Computed values

* unsupported (011) nanosheet comprising 8 cationic layers of orthorhombic Pca21-ZrO2, polar axis along c, each face with 1 × (2 N substituted for 3 O) per 38 Å² surface cell: r²SCAN+rVV10 (remark: not checked against measurements; it may have no barrier to the lower form; only metastable; the k-mesh can miss a band edge) ionisation energy (polarization's positive face) 4.63 eV, ionisation energy (polarization's negative face) 5.57 eV, electron affinity (polarization's positive face) 2.21 eV, electron affinity (polarization's negative face) 3.15 eV, calculated band gap (counting any surface states) 2.42 eV
* unsupported (111) nanosheet comprising 5 cationic layers of orthorhombic Pca21-Hf0.5Zr0.5O2, polar axis along c, alternating Hf and Zr planes, 3 NH3 adsorbed per 45 Å² surface cell on each side: r²SCAN+rVV10 (remark: the same calculation in HSE06 missed its lab check; sensitive to the arrangement of H; the k-mesh can miss a band edge) ionisation energy (from the bulk band edge, polarization's positive face) 3.93 eV, ionisation energy (from the bulk band edge, polarization's negative face) 5.27 eV
* a free-standing (100) film of 5 cation layers cut from tetragonal (P42/nmc) HfO2, indexed on a 3.6 × 3.6 × 5.2 Å cell, bare: r²SCAN+rVV10 (remark: the same calculation in HSE06 missed its lab check; the k-mesh can miss a band edge) ionisation energy (from the bulk band edge, mean of both faces) 6.19 eV